Formula & Symmetry & Case & Functional & Remark & Result \\
\hline
free-standing ZrO2 slab (parent phase: monoclinic P21/c, orientation: (111), cation layers: 3) & - & 4 O per face in a 49 Å² surface unit cell, each replaced with 2 F & r2SCAN+rVV10 & not checked against measurements & average nearest-neighbour bond length in cation plane 1 counted inwards from the surface (mean of upper and lower faces) 2.099 Å; average nearest-neighbour bond length in cation plane 2 counted inwards from the surface (mean of upper and lower faces) 2.146 Å \\
wurtzite BeO & - & point defect Si_i, at the chemical-potential limit giving the lowest formation energy, Δμ(Si) = 0 eV (elemental reference) & r2SCAN with HSE06 band edges & a lower state may be missing; not checked against measurements & E_form at the VBM (q = +1) 7.11 eV; E_form at the VBM (q = 0) 13.23 eV; E_form at the VBM (q = -1) 19.85 eV; E_form at the VBM (q = -2) 27.18 eV \\
an O vacancy near the interface of Si4O5N2 on Si(001) & - & 0.3 Å into the amorphous Si4O5N2 from interface 1, total charge 0, reaction: Si-Si + HF → Si-F + H-Si & RPBE & one path at one site in one model; not checked against measurements & back-reaction barrier, Eb,rev 2.31 eV \\
conversion of cyclo[CCH2CHCHCHCHCHCH]* to cyclo[CCH2CCHCHCHCHCH]* + H* over PtSi(011) (Si-terminated, axes chosen so that b < a < c) & - & - & harmonic transition-state theory on RPBE//rev-vdW-DF2 & - & decadic logarithm of the forward rate coefficient in s⁻¹ at 200 °C -1.5; decadic logarithm of the forward rate coefficient in s⁻¹ at 300 °C 1.0; decadic logarithm of the forward rate coefficient in s⁻¹ at 400 °C 2.8; log10 of the reverse rate constant in s⁻¹ at 300 °C, per site at unit coverages 2.2 \\
gas-phase ion-pair formation e⁻ + 1-C4F8 → CF3CF2CFCF⁺ (rearranged) + F⁻ + e⁻ & - & parent molecule: octafluoro-1-butene & ωB97M-V//ωB97X-D3(BJ) & not checked against measurements & reaction threshold energy from thermochemistry at 0 K 9.56 eV \\
the reaction CH3CCH* → CH3C* + CH* on Si-terminated Mo3Si(110) & - & - & r2SCAN+rVV10//rev-vdW-DF2 & not checked against measurements & energy change of the surface reaction, each species adsorbed on its own 0.55 eV \\
bare W(110) & - & reaction AlMe2(OiPr) → AlC4H10O* + CH3* (AlMe2(OiPr) = isopropoxodimethylaluminium) at a full inhibitor layer of (dimethylamino)trimethylsilane (bound by SiMe3(NMe2) → SiC5H14N* + ½ H2; 2.0 per nm²), less one molecule per cell,, 1.48 nm² cell & rev-vdW-DF2//r2SCAN+rVV10 & not checked against measurements; from a constrained structure, not a true saddle & transition-state energy referenced to the reactants at infinite separation -2.45 eV; TS energy on the inhibited surface relative to that on the uninhibited surface, each at its best site 0.10 eV \\
the (20-25) twin boundary in WC-type WC & - & - & r²SCAN & not checked against measurements; a lower structure may exist & specific grain boundary energy 2.906 J/m^2; interface excess volume per area 0.15 Å \\
a free-standing (101) film of 2 cation layers cut from tetragonal (P42/nmc) Hf0.5Zr0.5O2 & - & indexed on a 3.6 × 3.6 × 5.2 Å cell, Hf and Zr in alternate planes, with 4 H2O taken up on each face per 45 Å² cell & r2SCAN+rVV10 & not checked against measurements; sensitive to the arrangement of H & magnitude of the vacuum-level offset between the two faces 0.02 eV; IP − IP_bare (each from the bulk valence band edge and averaged over both faces) -1.71 eV \\
an O vacancy in amorphous In-Ga-Zn oxide (In:Ga:Zn = 2:1:1) & - & 171-atom sample no. 2, Fermi level at the conduction band minimum, against ½O2 & DD-PBE0 & a learned potential made the glass; not checked against measurements & minimum formation energy among the sites for charge 0 2.61 eV \\
AlCu3 & Pmmn, no. 59 & random distribution of Cu on the Al sublattice, Al-site fraction 25%, overall site fraction 6.2/100, no phonons, direction-averaged & LDA + Kubo-Greenwood on PBEsol geometries & not checked against measurements & residual electrical resistivity 7.2 uOhm cm; ratio of residual resistivity ρ0 to defect content 1.2 μΩ cm per % of sites \\
3C-SiC & F-43m & Cl on C's site, 3C polytype, charge +2, spin 1/2, about Td symmetry, nucleus: C with 4 Si at 1.88 to 1.89 Å, 3.27 Å from the atom with the most spin, mean of 12 alike & r2SCAN on HSE06 geometries & the cell is far too small for this state & integrated spin magnetization in the atom's Voronoi volume 0.003 electrons \\
Al-Nb co-doped Pbcn HfO2 (3.12 cat.% Al, 3.12 cat.% Nb) & - & zero stress, one Hf30AlNbO64 special quasirandom structure (SQS) & HSE06 on r2SCAN+rVV10 geometries & not checked against measurements & highest occupied energy level vs. that of the polar Pca2_1 polymorph, aligned on the anions -0.30 eV; conduction-band-minimum shift from the polar Pca21 phase's value, anion-aligned 0.22 eV \\
Ru & Fm-3m, no. 225 & P_Ru at the (111) intrinsic stacking fault & PBEsol on rescaled r2SCAN geometries (VASP) & not checked against measurements; the reference site may not be converged & E_seg at the site nearest the fault plane, negative for binding 0.323 eV; minimum segregation energy among sites near the fault, negative if attractive -0.021 eV \\
clean Mo(110) & - & reaction MoO2Cl2 → MoO2Cl* + Cl*, A = 1.12 nm², P = 10 Pa & transition-state theory on optB88-vdW//r2SCAN+rVV10 & r2SCAN+rVV10 missed its lab check on sticking probabilities; an upper limit; no saddle was found & log10 of the reactive sticking probability at 250 °C 0.0 \\
pair of neutral N and La atoms in vacuum & - & lowest-energy electronic solution found & scalar-relativistic r2SCAN & - & gap from the lowest to the next electron configuration found with the atoms 0.2 Å apart 0.04 eV; gap from the lowest to the next electron configuration found with the atoms 0.45 Å apart 0.33 eV; gap from the lowest to the next electron configuration found with the atoms 0.5 Å apart 0.07 eV; gap from the lowest to the next electron configuration found with the atoms 0.6 Å apart 0.17 eV; gap from the lowest to the next electron configuration found with the atoms 0.7 Å apart 0.15 eV; gap from the lowest to the next electron configuration found with the atoms 0.8 Å apart 0.06 eV \\
RhCl(CO)* dissociation into RhCl* and CO* on Rh(111) & - & - & optB88-vdW//rev-vdW-DF2 & this method puts whole depositions too far uphill & energy change of the surface reaction, each species adsorbed on its own 0.50 eV \\
NH3* → NH2* + H* on EtCp-precovered Ir(111) (1.9 EtCp/nm²) & - & 1.61 nm² surface supercell & harmonic transition-state theory on r2SCAN+rVV10//rev-vdW-DF2 & the same calculation in rev-vdW-DF2 missed its lab check on clean surfaces' barriers & decadic logarithm of the forward rate coefficient in s⁻¹ at 200 °C 1.2; decadic logarithm of the forward rate coefficient in s⁻¹ at 300 °C 3.2; decadic logarithm of the forward rate coefficient in s⁻¹ at 400 °C 4.5; log10 of the reverse rate constant in s⁻¹ at 300 °C, per site at unit coverages 6.2 \\
wz-AlN with a cation-site Y concentration of 4.17% & - & zero stress, one Al46Y2N48 special quasirandom structure (SQS) & r2SCAN+rVV10 & this method missed its lab check & ε∞,⊥ 4.33; ion-clamped dielectric constant parallel to c 4.50 \\
elementary step CH2CCH* → CH2* + CHC* on Si-terminated RhSi(011) in the MnP structure (b < a < c setting) & - & - & RPBE//rev-vdW-DF2 & - & activation energy (Ea) relative to the adsorbed reactant state 1.51 eV \\
an adlayer of CH3C on Al/Ir-terminated IrAl(110) & - & 1.02 nm² cell & r2SCAN+rVV10//rev-vdW-DF2 & not checked against measurements; at best metastable in rev-vdW-DF2; a forced packing, past saturation & integral formation energy per adsorbate at 11.7 nm⁻², CH4(g)/H2(g) references 3.30 eV \\
ScAl7N8 & Cm & In on Al's site, an ordered alloy, on the 2a site with 4 N neighbours at a mean 1.91 Å & HSE06 & this charge state isn't settled & distance between In and its nearest neighbor N in the +1 charge state 2.07 Å; off-center distance of the In dopant, charge state +1 0.06 Å; distance between In and its nearest neighbor N in the 0 charge state 2.09 Å; off-center distance of the In dopant, charge state 0 0.03 Å; distance between In and its nearest neighbor N in the -1 charge state 2.14 Å; off-center distance of the In dopant, charge state -1 0.16 Å \\
P_Ti in Al3Ti(110) (Al-terminated, site depth 4.0 Å) & - & optimized geometry has P off its nominal site & rev-vdW-DF2 & this method missed its lab check on pure metals & formation energy of substitutional P at the Ti site relative to PH3(g) − 3/2 H2(g) and Ti(s) 1.28 eV \\
the reaction Si3H8* + F* → SiH3SiH2SiH2* + HF* on Si-terminated tetragonal MoSi2(112) & - & - & rev-vdW-DF2 & this method missed its lab check & activation barrier from reactants adsorbed at infinite separation 1.96 eV \\